Simulation summary

HSE12s gives the (11-20) surface of ScZrN2 (R-3m) (9.6 Å film) (remark: doubtful) a density of states within about 0.2 eV of the Fermi energy of 0.326 states/eV per atom. HISS+SOC predicts that Ba2Bi2S5 (No. 12) (remark: doubtful: the k-points may have missed a band edge, or a crossing of bands) has a calculated minimum vertical band gap of 1.505 eV. vdW-DF predicts that the (11-20) LaIrAl2 surface (No. 160) (d_slab = 10.9 Å) has a density of states within about 0.2 eV of the Fermi energy of 0.564 states/eV per atom. r2SCAN predicts that the (100) Fe2PdNi2 surface (No. 127) (d_slab = 10.1 Å) (remark: doubtful: it includes the strain energy of another functional's geometry) has a surface energy γ of 2.07 J/m². PBEsol predicts that a neutral Ti-on-Mn antisite in TiMn4Sn (F-43m) (24-atom cell) has a density of states within about 0.4 eV of the Fermi energy of 1.151 states/eV per atom, a near-EF spin polarization of 24.05 %, a cell spin magnetic moment of 7.875 μB and a maximum spin magnetic moment on a single atom of 0.841 μB. PBEsol gives the (001) Mo5Al3 surface (No. 140) (d_slab = 8.8 Å) a vacuum work function of 4.43 eV. EAM (force field) gives NiPd3Au3Al (No. 15) (remark: doubtful: it relaxed to a cell whose proportions differ from the given one's by over 8%) a Voigt–Reuss–Hill shear modulus of 39.84 GPa, an E_Hill of 110.2 GPa, an ω_max(Γ) of the simulation cell of 276.5 1/cm, a mixing energy relative to Pd4Au3Al and Ni4Au3Al in the I4/mmm structure of 6.925 meV/atom, a Hill-averaged Poisson ratio of 0.383 and an aggregate compressional wave velocity VP of 3.964 km s⁻¹. PBEsol gives Re substituting for W (site 2 of 3) in W7Mo5 (Cmmm) (1 in 14) a substitution energy of 0.15 eV. HSEsol predicts that MoReS4 (No. 6) has a me* of 1.11 m0. PBEsol predicts that the (101) Mg2La3Ag surface (No. 123) (d_slab = 11.0 Å) has a density of states within about 0.2 eV of the Fermi energy of 1.117 states/eV per atom. TASK gives a Re-on-Al substitution in Nb2AlC MAX phase (No. 194) (substituted fraction x = 1/8) a density of states within about 0.4 eV of the Fermi energy of 0.387 states/eV per atom. r2SCAN gives a Co-on-Ni substitution in Ti2Ni2Zn3 (No. 166) (substituted fraction x = 1/8) a density of states within about 0.4 eV of the Fermi energy of 0.456 states/eV per atom. PBEsol gives S substituting for F in CuF3 (R-3c) (1 in 24) (remark: doubtful: the moment doesn't fit the electron count, so bands are partly filled on this k-mesh) a cell spin magnetic moment of 0.713 μB and a maximum spin magnetic moment on a single atom of 0.572 μB. PBEsol predicts that the (110) surface of CoPdZn2 (P4/mmm) (6.2 Å film) has a magnetization M of 0.23 Bohr magnetons per atom. PBEsol predicts that the (11-20) Ba2AgSi surface (No. 160) (d_slab = 4.6 Å) (remark: doubtful) has a density of states within about 0.2 eV of the Fermi energy of 0.659 states/eV per atom. r²SCAN+D3(BJ) predicts that a Ge-on-Al substitution (site 1 of 3) in InGa4Al3Se8 (No. 156) (substituted fraction x = 1/12) (remark: doubtful: the moment doesn't fit the electron count, so bands are partly filled on this k-mesh) has a calculated gap between the highest occupied and lowest unoccupied levels of 0.000 eV.